DyPtSb [I-4m2], at 6 GPa by DFT (PBEsol) -> density of states within about 0.4 eV of the Fermi energy 1.745 states/eV per atom, largest local magnetic moment (spin contribution) 4.730 μB
LaSbS [Pmmn], on the lattice of LaAsS by vdW-DF3-opt2 (remark: doubtful) -> density of states within about 0.4 eV of the Fermi energy 0.102 states/eV per atom